Simulation summary

At the r2SCAN with HSE06's shift level, amorphous Ge0.45Se0.38Te0.17 (remark: a learned potential made the glass; this method failed a lab check: Tauc gap, between like materials) shows a calculated optical band gap Eg from the Tauc plot of 0.777 eV. At the r2SCAN with HSE06's shift level, amorphous Ta0.54Hf0.31Si0.09Al0.06O2.24 (remark: a learned potential made the glass) shows a calculated optical band gap Eg from the Tauc plot of 4.81 eV and a refractive index at 633 nm of 2.015. At the r2SCAN with HSE06's shift level, amorphous Si67La20Zr13 oxynitride with 35% N (remark: a learned potential made the glass) shows a calculated optical band gap Eg from the Tauc plot of 4.08 eV and a refractive index at 633 nm of 1.929. According to r2SCAN with HSE06's shift, amorphous hafnium silicon oxynitride (Hf0.73Si0.27O0.839N0.774) (remark: a learned potential made the glass) has a calculated optical band gap Eg from the Tauc plot of 3.62 eV and a refractive index at 633 nm of 2.291. According to r2SCAN with HSE06's shift, amorphous B63Al37 oxynitride with 24% N (remark: a learned potential made the glass) has a calculated optical band gap Eg from the Tauc plot of 5.52 eV and a refractive index at 633 nm of 1.680. According to r2SCAN with HSE06's shift, amorphous hafnium aluminum oxynitride (Hf0.71Al0.29O1.59N0.177) (remark: a learned potential made the glass) has a calculated optical band gap Eg from the Tauc plot of 4.51 eV and a refractive index at 633 nm of 2.090. According to r2SCAN with HSE06's shift, amorphous hafnium lanthanum aluminum oxynitride (Hf0.52La0.3Al0.18O1.302N0.305) (remark: a learned potential made the glass) has a calculated optical band gap Eg from the Tauc plot of 4.07 eV and a refractive index at 633 nm of 2.148. At the r2SCAN with HSE06's shift level, amorphous Si0.86B0.14Ox (remark: a learned potential made the glass) shows a calculated optical band gap Eg from the Tauc plot of 8.40 eV and a refractive index at 633 nm of 1.460.